Formula	Symmetry	Theory	Remark	MgPb4S4Se–MgPb4Te4Se mixing energy (C2/m endmembers as reference) [meV atom⁻¹]
monoclinic MgPb4Te2S2Se	C2/m	DFT-LDA	doubtful: the cell and its end members may not have kept one structure	29.79